Computed values

Q: What does CCSD(T)//ωB97X-D3(BJ) give for dissociative electron capture by gaseous PtBr₂ to give PtBr + Br⁻ (remark: not checked against measurements)?
A: The thermodynamic threshold (T = 0 K) is -0.18 eV.